First-principles data

## orthorhombic LaBa3O4(010) surface in Pmn2_1, 7.6 Å film
r2SCAN results
work function: 2.70 eV

## orthorhombic LaSeO in Cmce
HSE06@PBE results
calculated band gap: 1.17 eV

## ThCr2Si2-type Ir2TbSi2(100) surface, 6.1 Å film
PET-OMat-S (machine-learned potential) results
surface energy: 1.96 J/m2

## orthorhombic PtCoFe(100) surface in Imm2, 6.6 Å film
PBEsol results
net magnetic moment: 1.68 μB/atom

## trigonal Zn6Mg2S7Se in P3m1, substitutional Te impurity at the S site (site 4 of 7), 1 in 21
TM results
calculated widest gap near the Fermi level: 1.845 eV
calculated gap between filled and empty levels: 1.845 eV

## In5P2Sb3 in Immm
LDA results
density of states within about 0.2 eV of the Fermi level: 0.571 states/eV per atom

## tetragonal HfMgSb(001) surface in P4/nmm, 22.0 Å film
r²SCAN+SOC results
surface energy: 0.60 J/m2

## orthorhombic MoV2Ge6(001) surface in C222, 13.2 Å film
HSE06 results
net magnetic moment: 0.51 μB/atom

## monoclinic GdH2O2Cl in P2_1/m, substitutional Hf impurity at the Gd site, 1 in 4
HSE06 results
net spin moment of the cell: 20 μB
largest spin moment on one atom: 6.947 μB

## tetragonal Ag2AuSiSe4(100) surface in I-42m, 8.7 Å film
HSE06 results
calculated band gap: 0.00 eV

## rhombohedral Ni2TiZrGe2 in R3m
PBEsol results
calculated smallest direct gap: 0.997 eV

## Ba2SeH2 in P-3m1
SCAN+rVV10 results
hole mass (harmonic mean over directions): 0.703 m_e

## tetragonal SnTiTe4 in I-4
BEEF-vdW results
calculated gap between filled and empty levels: 0.080 eV

## orthorhombic Fe7Mn(010) surface in Cmmm, 9.8 Å film
PBEsol results
remark: doubtful
surface energy: 2.89 J/m2

## monoclinic NbCs2Br2I4(110) surface in C2/m, 13.6 Å film
PET-OMat-S (machine-learned potential) results
surface energy: 0.05 J/m2

## Zn3CdTa2N6 in C2
PET-OMAD-S (machine-learned potential) results
volume: 11.9 Å³/atom

## tetragonal AuGeP2(110) surface in I-42d, 5.9 Å film
PBEsol results
work function: 5.05 eV

## trigonal Co3YLa7 in P3
HSEsol results
density of states within about 0.4 eV of the Fermi level: 0.899 states/eV per atom

## orthorhombic AlGa2YN4 in Pmm2, neutral Ga vacancy, 32-atom cell
LDA results
remark: doubtful
calculated widest gap near the Fermi level: 1.341 eV

## La2FeSnO6 in R-3
PBEsol results
remark: not the ground state
largest spin moment on one atom: 3.417 μB

## orthorhombic Mo2BaF8 in Immm
PBEsol+DMFT results
remark: not the ground state
calculated band gap: 2.67 eV

## tetragonal hafnium zirconate in I4_1md, substitutional Bi impurity at the Hf site, 1 in 4
DD-r²SCANH results
calculated widest gap near the Fermi level: 3.410 eV
calculated gap between filled and empty levels: 1.712 eV
net spin moment of the cell: 1 μB
largest spin moment on one atom: 0.203 μB

## cubic IrMo3 in Pm-3n, substitutional La impurity at the Mo site, 1 in 24
mBEEF results
remark: doubtful: it includes the strain energy of another functional's geometry
substitution energy: 2.91 eV

## cubic dimagnesium germanide(111) surface, 14.7 Å film
LDA results
electron affinity: 2.71 eV